We ran r2SCAN+U on monoclinic Ca$_2$CoTiO$_6$ (P2$_1$/c, no. 14) and found that its vibrational free energy at 50 K is 66 meV atom⁻¹, its vibrational free energy at 100 K is 65 meV atom⁻¹, its vibrational free energy at 200 K is 57 meV atom⁻¹, its vibrational free energy at 298 K is 43 meV atom⁻¹, its vibrational free energy at 600 K is -39 meV atom⁻¹ and its vibrational free energy at 1000 K is -203 meV atom⁻¹.
We ran r²SCAN on BaNiSn3 (I4mm) and found that its temperature coefficient of resistivity at room temperature is 0.35 % per K, its electrical resistivity at 77 K is 4.1 micro-ohm cm, its 8 nm wire resistivity at room temperature along the best of three axes is 39 micro-ohm cm, its current-weighted MFP at room temperature is 10 nm, its Drude relaxation time at room temperature is 13 fs and its electronic thermal conductivity κ$_e$ at room temperature estimated using the Wiedemann-Franz law is 35 W m⁻¹ K⁻¹.